Simulation summary

Within rigid-ion Morse (force field), calcium magnesium oxide [No. 123] is found to have a formation energy referenced to the Fm-3m phases of CaO and MgO of 152.5 meV atom⁻¹.